Calculated properties

When the band of the bend of OH bonded to La and Si (the 2nd highest in wavenumber of 3 such; one mode per cell) at the reacting site before the step La-O-H* + Hf(NMe2)4 → La-O-Hf(NMe2)3* + HNMe2 (earlier: LaCp3 binds at O-H and loses Cp as CpH, then H2O replaces the grafted group's Cp with OH, releasing CpH (twice)) on α-cristobalite SiO2(101) with 4.9 single silanols per nm² (1.6 nm² cell) is calculated with rev-vdW-DF2 (remark: such values missed their lab check in r2SCAN+rVV10; other bonds also changed, which the equation doesn't show), the harmonic frequency ω is 957 1/cm.